DFT results

Compound	Symmetry	System	Theory	Remark	Harmonic mean of the directional hole effective masses [m₀]
BaSrZr<sub>2</sub>O<sub>6</sub>	Amm2	-0.5% uniaxial strain along [001]	DFT (PBEsol)	doubtful	1.299